Calculated properties

Compound, Symmetry, Case, Functional, Calculated band gap [eV]
rhombohedral Y₆MoO₁₂, R-3, -, GW (G0W0@HSE06), 4.56
triclinic C₁₂H₁₀N₂Te₂, P1, -, HISS, 2.74
ordered Hf₀.₂₅Zr₀.₂₅Ti₀.₅Se₂, -, "free-standing 2D crystal, uniaxial strain εyy = -0.5%, y in-plane and ⊥ shortest lattice vector", HSE06 hybrid DFT, 0.57
tetragonal TiNi₂Au, P4/mmm, -, DFT-LDA, 0.00